[derived from AMSET without the carriers' screening of phonons (r2SCAN's bands fitted to HSE06's, with spin-orbit coupling), and from the phonons' Boltzmann equation (r2SCAN+rVV10)] InS [P63/mmc]: peak n-type ZT at 600 K with the lattice thermal conductivity scaled from 300 K = 0.061
[derived from AMSET without the carriers' screening of phonons (r2SCAN's bands fitted to HSE06's, with spin-orbit coupling), and from the phonons' Boltzmann equation (r2SCAN)] La3Au3Sb4 [I-43d, #220]: peak n-type ZT at 600 K with the lattice thermal conductivity scaled from 300 K = 1.50
[derived from AMSET without the carriers' screening of phonons (r2SCAN's bands fitted to HSE06's, with spin-orbit coupling), and from the phonons' Boltzmann equation (r2SCAN+rVV10)] Li3P [P63/mmc, #194]: peak n-type ZT at 600 K with the lattice thermal conductivity scaled from 300 K = 0.2036
[derived from AMSET without the carriers' screening of phonons (r2SCAN's bands fitted to HSE06's, with spin-orbit coupling), and from the phonons' Boltzmann equation (r2SCAN+U)] La2MgNiO6 [R-3, #148]: peak n-type ZT at 600 K with the lattice thermal conductivity scaled from 300 K = 0.176
[derived from AMSET without the carriers' screening of phonons (r2SCAN's bands fitted to HSE06's, with spin-orbit coupling), and from the phonons' Boltzmann equation (r2SCAN)] ordered Mg0.5Hg0.5Te [R3m, #160]: peak n-type ZT at 600 K with the lattice thermal conductivity scaled from 300 K = 0.2424
[derived from AMSET without the carriers' screening of phonons (r2SCAN's bands fitted to HSE06's, with spin-orbit coupling), and from the phonons' Boltzmann equation (r2SCAN+rVV10)] ordered CdSe0.75S0.25 [Pmn21, #31]: peak n-type ZT at 600 K with the lattice thermal conductivity scaled from 300 K = 0.11
[derived from AMSET without the carriers' screening of phonons (r2SCAN's bands fitted to HSE06's, with spin-orbit coupling), and from the phonons' Boltzmann equation (r2SCAN+rVV10)] YCuTe2 [P3m1], temperature: 600, bands: hse06, carriers: electrons, doping: 19: peak n-type ZT at 600 K with the lattice thermal conductivity scaled from 300 K = 0.763
[derived from AMSET without the carriers' screening of phonons (r2SCAN's bands fitted to HSE06's, with spin-orbit coupling), and from the phonons' Boltzmann equation (r2SCAN)] LiSbTeO6 [R3, #146], temperature: 300: peak n-type ZT at 600 K with the lattice thermal conductivity scaled from 300 K = 0.013
[derived from AMSET without the carriers' screening of phonons (r2SCAN's bands fitted to HSE06's, with spin-orbit coupling), and from the phonons' Boltzmann equation (r2SCAN+rVV10)] ullmannite-type BiIrS: peak n-type ZT at 600 K with the lattice thermal conductivity scaled from 300 K = 0.37
[derived from AMSET without the carriers' screening of phonons (r2SCAN's bands fitted to HSE06's, with spin-orbit coupling), and from the phonons' Boltzmann equation (r2SCAN)] RbCu2TaS4 [Ama2, #40]: peak n-type ZT at 600 K with the lattice thermal conductivity scaled from 300 K = 0.344
[derived from AMSET without the carriers' screening of phonons (r2SCAN's bands fitted to HSE06's, with spin-orbit coupling), and from the phonons' Boltzmann equation (r2SCAN+rVV10)] Bi3InSe6 [R3m, #160]: peak n-type ZT at 600 K with the lattice thermal conductivity scaled from 300 K = 0.236
[derived from AMSET without the carriers' screening of phonons (r2SCAN's bands fitted to HSE06's, with spin-orbit coupling), and from the phonons' Boltzmann equation (r2SCAN)] Rb2Te3 [Pnma, #62]: peak n-type ZT at 600 K with the lattice thermal conductivity scaled from 300 K = 1.533
[derived from AMSET without the carriers' screening of phonons (r2SCAN's bands fitted to HSE06's, with spin-orbit coupling), and from the phonons' Boltzmann equation (r2SCAN+rVV10)] YSb3S6 [P21/m]: peak n-type ZT at 600 K with the lattice thermal conductivity scaled from 300 K = 0.211
[derived from AMSET without the carriers' screening of phonons (r2SCAN's bands fitted to HSE06's, with spin-orbit coupling), and from the phonons' Boltzmann equation (r2SCAN+rVV10)] Rb2ZrTe3 [P21/c, #14]: peak n-type ZT at 600 K with the lattice thermal conductivity scaled from 300 K = 0.73
[derived from AMSET without the carriers' screening of phonons (r2SCAN's bands fitted to HSE06's, with spin-orbit coupling), and from the phonons' Boltzmann equation (r2SCAN+rVV10)] hexagonal CdSe: peak n-type ZT at 600 K with the lattice thermal conductivity scaled from 300 K = 0.11
[derived from AMSET without the carriers' screening of phonons (r2SCAN's bands fitted to HSE06's, with spin-orbit coupling), and from the phonons' Boltzmann equation (r2SCAN)] ordered Ge0.5Si0.5O2 [P3121, #152], temperature: 300: peak n-type ZT at 600 K with the lattice thermal conductivity scaled from 300 K = 0.0401
[derived from AMSET without the carriers' screening of phonons (r2SCAN's bands fitted to HSE06's, with spin-orbit coupling), and from the phonons' Boltzmann equation (r2SCAN+rVV10)] InSb3Se6 [P21/m, #11]: peak n-type ZT at 600 K with the lattice thermal conductivity scaled from 300 K = 0.415
[derived from AMSET without the carriers' screening of phonons (r2SCAN's bands fitted to HSE06's, with spin-orbit coupling), and from the phonons' Boltzmann equation (r2SCAN)] HfSnO4 [P2/c, #13], temperature: 300: peak n-type ZT at 600 K with the lattice thermal conductivity scaled from 300 K = 0.0141
[derived from AMSET without the carriers' screening of phonons (r2SCAN's bands fitted to HSE06's, with spin-orbit coupling), and from the phonons' Boltzmann equation (r2SCAN+rVV10)] α-GeSe [Pnma, #62]: peak n-type ZT at 600 K with the lattice thermal conductivity scaled from 300 K = 0.78
[derived from AMSET without the carriers' screening of phonons (r2SCAN's bands fitted to HSE06's, with spin-orbit coupling), and from the phonons' Boltzmann equation (r2SCAN)] NaGaO2 [Pna21]: peak n-type ZT at 600 K with the lattice thermal conductivity scaled from 300 K = 0.0215
[derived from AMSET without the carriers' screening of phonons (r2SCAN's bands fitted to HSE06's, with spin-orbit coupling), and from the phonons' Boltzmann equation (r2SCAN+rVV10)] In3AsSe6 [P-1, #2]: peak n-type ZT at 600 K with the lattice thermal conductivity scaled from 300 K = 0.537
[derived from AMSET without the carriers' screening of phonons (r2SCAN's bands fitted to HSE06's, with spin-orbit coupling), and from the phonons' Boltzmann equation (r2SCAN+rVV10)] Mg2CdTeSe2 [Cmc21]: peak n-type ZT at 600 K with the lattice thermal conductivity scaled from 300 K = 0.094
[derived from AMSET without the carriers' screening of phonons (r2SCAN's bands fitted to HSE06's, with spin-orbit coupling), and from the phonons' Boltzmann equation (r2SCAN)] Y3InSe6 [R3, #146]: peak n-type ZT at 600 K with the lattice thermal conductivity scaled from 300 K = 0.332
[derived from AMSET without the carriers' screening of phonons (r2SCAN's bands fitted to HSE06's, with spin-orbit coupling), and from the phonons' Boltzmann equation (r2SCAN)] Ag2MgGeS4 [I-4, #82]: peak n-type ZT at 600 K with the lattice thermal conductivity scaled from 300 K = 0.484